{"compound": "GdRuPd", "space_group": "Imma", "method": "r2SCAN meta-GGA", "remark": "doubtful: it includes the strain energy of another functional's geometry", "formation enthalpy [eV/atom]": -0.48}
{"compound": "BaAu2Al2", "space_group": "P4/nmm", "method": "r2SCAN meta-GGA", "remark": "doubtful", "589 nm refractive index": 2.121}
{"compound": "AgIn3Sb2Se2", "space_group": "P-4m2", "method": "DFT (PBEsol)", "computed energy gap [eV]": 0.00}
{"compound": "Cs2CeI5Br", "space_group": "Cm", "method": "MACE-MPA-0+D3(BJ) (machine-learned potential)", "formation enthalpy [eV/atom]": -1.76}